Calculated properties

MnI2, 2D slab by PBEsol (remark: not the ground state) => average in-plane Young's modulus Y_2D 30.01 N/m, largest local magnetic moment (spin contribution) 4.241 Bohr magnetons
PbBr2, 2D slab by PET-OMAD-S (machine-learned potential) => average in-plane Young's modulus Y_2D 12.57 N/m
PbS, 2D slab by PET-OMat-S (machine-learned potential) => average in-plane Young's modulus Y_2D 18.64 N/m
HgCdBr4, 2D slab by PBEsol => average in-plane Young's modulus Y_2D 18.07 N/m
GeSe, 2D slab by PBE => average in-plane Young's modulus Y_2D 30.23 N/m
Bi2Te3, 2D slab by r2SCAN => average in-plane Young's modulus Y_2D 55.71 N/m
MoSeTe, 2D slab by PBE => average in-plane Young's modulus Y_2D 88.26 N/m
SnSrF2I2, 2D slab by r2SCAN => average in-plane Young's modulus Y_2D 49.89 N/m
GaInS2, 2D slab by LDA => average in-plane Young's modulus Y_2D 70.73 N/m
GaSe, 2D slab by PBE => average in-plane Young's modulus Y_2D 66.23 N/m
FeI2, 2D slab by PET-OMat-S (machine-learned potential) => average in-plane Young's modulus Y_2D 27.52 N/m
TaSe2, sheet by PET-OMat-S (machine-learned potential) => average in-plane Young's modulus Y_2D 63.48 N/m
InSbTe3, 2D slab by PBEsol => average in-plane Young's modulus Y_2D 50.36 N/m
HfSSe, 2D slab by PBEsol => average in-plane Young's modulus Y_2D 74.66 N/m
ZnCl2, 2D slab by PBE => average in-plane Young's modulus Y_2D 30.90 N/m
SbTaC2, 2D slab by rev-vdW-DF2 => average in-plane Young's modulus Y_2D 135.9 N/m
Bi2S3, 2D slab by CHGNet 0.3.0 (machine-learned potential) => average in-plane Young's modulus Y_2D 18.76 N/m
ZrSSe, 2D slab by PBEsol => average in-plane Young's modulus Y_2D 69.89 N/m
GaS, sheet by SevenNet-l3i5 (machine-learned potential) => average in-plane Young's modulus Y_2D 58.80 N/m
CdF2, 2D slab by PBEsol+D3 => average in-plane Young's modulus Y_2D 45.12 N/m
Sc2Te3, sheet by PET-MAD-S 1.6 (machine-learned potential) => average in-plane Young's modulus Y_2D 71.21 N/m
SnGeTe2, 2D slab by PBE => average in-plane Young's modulus Y_2D 30.45 N/m
NbS2I2, 2D slab by PBEsol => average in-plane Young's modulus Y_2D 40.45 N/m
TiS2, 2D slab by PBE => average in-plane Young's modulus Y_2D 69.26 N/m
GeSb2Te4, 2D slab by PBEsol => average in-plane Young's modulus Y_2D 88.99 N/m
BiInTe3, sheet by SevenNet-0 (machine-learned potential) => average in-plane Young's modulus Y_2D 31.29 N/m
WS2, 2D slab by PBEsol => average in-plane Young's modulus Y_2D 148.6 N/m
SnS2, sheet by LDA => average in-plane Young's modulus Y_2D 77.01 N/m
TiSeTe, 2D slab by PET-OMat-S (machine-learned potential) => average in-plane Young's modulus Y_2D 44.08 N/m
PbSiAs2, 2D slab by PBE+D3(BJ) => average in-plane Young's modulus Y_2D 60.99 N/m
WTe2, 2D slab by PW91 => average in-plane Young's modulus Y_2D 86.20 N/m
Al6TeSe3S2, 2D slab by PET-OMat-S+D3(BJ) (machine-learned potential) => average in-plane Young's modulus Y_2D 70.46 N/m